Computed values

[r²SCAN on HSE06 geometries] wurtzite GaN (P63mc), Sc on Ga's site next to Zn on Ga's site, charge 0, spin 1/2, about Cs symmetry, nucleus: Ga with 4 N at 1.94 to 1.95 Å, 4.43 Å from the atom with the most spin, mean of 2 alike (remark: the sign means little, as η is near 1): nuclear quadrupole coupling constant (NQCC) of gallium-69 = -2.32 MHz